Compound  Space group  Functional  Result
Rb3MgCd2F9  P-3m1  r²SCAN  r2SCAN gap without SOC 5.08 eV
KCdNpCl6  P-31c  r²SCAN+rVV10  unsigned on-site spin magnetic moment (Np, w/ SOC) 3.56 μ_B; net spin moment with SOC 3.88 μB per formula unit
TlAsS2O8  R-3  r²SCAN  EFG Vzz (Tl) 7.15 ×10²¹ V/m²; asymmetry parameter of the electric field gradient at Tl 0.00; EFG Vzz (As) 0.65 ×10²¹ V/m²; asymmetry parameter of the electric field gradient at As 0.00; absolute value of the nuclear quadrupole coupling constant of arsenic 4.90 MHz; highest pure quadrupole resonance frequency of arsenic 2.45 MHz
C8H6Mn2O6S3  P21/m  r²SCAN+rVV10  hull distance 307 meV/atom; energy of cohesion 4.89 eV per atom; calculated density 1.94 g/cm^3
Y7Te2  Pnma  r²SCAN+rVV10  d ln M/d ln V 1.35; modulus of hydrostatic compression 46.0 GPa
iron pyrite (FeS2)  -  r²SCAN  Bader partial charge averaged over Fe sites 0.80 e; Bader partial charge averaged over S sites -0.40 e
Mn3SnO6  Pc  r²SCAN+U  atomic volume 10.9 Å³ per atom
NaTiIO6  P-31c  r²SCAN  ΔE(VB1–VB2) 0.00 eV
C9H10EuN3O9  P-1  r²SCAN+rVV10  nearest-neighbour spacing d(C–C) 1.38 Å; shortest Eu–O distance 2.31 Å
BaSr2ZnO4  Cmcm  r²SCAN  hydrostatic pressure coefficient of the energy gap 41.5 meV/GPa; calculated ∂Eg/∂(ln V) -3.74 eV; calculated derivative of the smallest direct gap with respect to ln V -4.38 eV; modulus of hydrostatic compression 90.1 GPa
GdHoCu2O4  P-3m1  r²SCAN  CBM effective mass 1.20 m_e
V3Co2Ga2  R-3m  r²SCAN  ρλ product along the least favorable axis 38.1 ×10⁻¹⁶ Ω m²
SrGeO3  P21/c  r²SCAN  shortest Ge–O distance 1.75 Å; shortest Sr–O distance 2.42 Å
K2HfSnTe4  P2/m  r²SCAN+rVV10  atomic volume 33.7 Å³ per atom
Sr4Zn3Si  Pmm2  r²SCAN  lightness (L*) 74; CIELAB a* (+ red, − green) 4; b* coordinate in CIELAB colour space 4; C* 5
KLaMnWO6  P21  r²SCAN+U  Bader partial charge averaged over K sites 0.84 e; Bader partial charge averaged over La sites 2.19 e; Bader partial charge averaged over Mn sites 1.58 e; Bader partial charge averaged over W sites 3.16 e; Bader partial charge averaged over O sites -1.30 e
VTe4  P4/mcc  r²SCAN+rVV10  CBM effective mass 0.47 m_e
CaLaFeCrO6  Pc  r²SCAN+U  effective mass of electrons at an angle of 11° to the crystallographic c axis 9.5 m_e; conduction-band effective mass along b 22 m_e; CB effective mass me* at 11° from the a* direction 34 m_e
Sc2NiGe2  C2/m  r²SCAN  μ_Ni 0.06 μ_B
CaFeCoP2  I-4m2  r²SCAN  shortest Co–P distance 2.18 Å; shortest Fe–P distance 2.18 Å; shortest Ca–P distance 3.05 Å
RbLiZn3O4  Cm  r²SCAN  CB effective mass me* at 18° from the a* direction 0.30 m_e; conduction-band effective mass along b 0.31 m_e; effective mass of electrons at an angle of 18° to the crystallographic c axis 0.38 m_e
TlCaSbI6  P312  r²SCAN+rVV10  mean Tl Bader volume 33.3 Å^3; mean Ca Bader volume 14.6 Å^3; mean Sb Bader volume 23.1 Å^3; mean I Bader volume 52.2 Å^3
Mn2FeB2  Cmmm  r²SCAN+SOC  magnetocrystalline anisotropy constant 0.91 MJ/m³; MCA energy 0.085 meV per magnetic atom; magnetocrystalline anisotropy field μ₀H_A 1.3 T; magnetic hardness parameter 0.62; theoretical maximum energy product 592 kJ/m³; spin part of the magnetisation 1.72 T
ZnGa5Al2  P-1  r²SCAN  density of states at the Fermi level 0.33 per eV per atom